Computed values

BiGa₂Sn₂ in P4/mbm / HSE12s / calculated VBM–CBM gap: 0.00 eV
lanthanum bromide (LaBr₃), (0001)-oriented slab, thickness ≈ 11 Å / HSEsol / calculated VBM–CBM gap: 4.48 eV